Computed values

We ran HSE on F on O's site in amorphous InGaZnO4 (at an O site originally bonded to Ga at 1.91 Å, In at 2.14 Å, In at 2.26 Å, In at 2.33 Å) (remark: a learned potential made the glass; not checked against measurements; one site in one model) and found that its trap depth Ec − Et (+1/−1) is -1.13 eV.
We ran r²SCAN+rVV10 on PCl3 adsorbed on amorphous SiO2 with 4.1 OH per nm² (1.45 nm² cell) (remark: one patch of a glass that a learned potential made; the slab has a lower form) and found that its minimum interatomic distance between Cl of the adsorbed molecule and H of the substrate surface is 2.61 Å and its net Bader charge on the adsorbed molecule is 0.02 e.